[GFN1-xTB (tight binding)] tetragonal ordered Si₀.₇₅Ge₀.₂₅ [P4̄m2]: highest zone-centre vibration of the computed cell = 435.4 cm⁻¹, energy of mixing from Ge and Si in the Fd-3m structure = -71.55 meV/atom